First-principles data

HSE06 ΔSCF on r²SCAN geometries predicts that Li on Zn's site next to Si on Ga's site in InGaZnO4 [P2/m] (Ga and Zn ordered in rows, charge 0, atom: O with 1 Si at 1.64 Å, 1 Ga at 1.95 Å and 1 Li at 2.19 Å, 1.6 Å from the defect) (remark: such values missed their lab check) has an oxygen 1s core-electron binding energy minus its value at the same site in the defect-free lattice of 0.37 eV and an O 1s core-level binding energy shift relative to the average over O sites in the perfect crystal of 0.64 eV.